W(100) without adsorbates, one impact of a neutral 8 eV He atom, 0° off-normal, 0 K slab, initial line of flight 1.46 and 1.59 Å from two W atoms of the top layer, depth z positive into the slab from the outermost host atom | r2SCAN molecular dynamics (remark: one trajectory, not a mean) | nearest-neighbor distance of the projectile at t = 0.7 fs: 3.49 Å | nearest-neighbor distance of the projectile at t = 4 fs: 2.91 Å | nearest-neighbor distance of the projectile at t = 7.4 fs: 2.38 Å | nearest-neighbor distance of the projectile at t = 10.9 fs: 1.91 Å | nearest-neighbor distance of the projectile at t = 14.9 fs: 1.59 Å | nearest-neighbor distance of the projectile at t = 20.5 fs: 1.64 Å